DFT results

| Crystal | Space group | Case | Method | Remark | Formation energy relative to that of off-center B on Mo's site [eV] | ΔE_f relative to the most stable B site (Mo-rich limit set by E_f = 0 for a native defect) [eV] | ΔE_f relative to the most stable B site (Si-rich limit set by E_f = 0 for a native defect) [eV] | Relative formation energy of B (most stable site = 0) at chemical potentials midway between the two limits [eV] |
|---|---|---|---|---|---|---|---|---|
| MoSi2 | I4/mmm, No. 139 | B-vacancy pair (B_i–V_Mo), in a hole beside the vacant site | RPBE | not checked against measurements | -0.57 | 6.82 | 0.00 | 2.80 |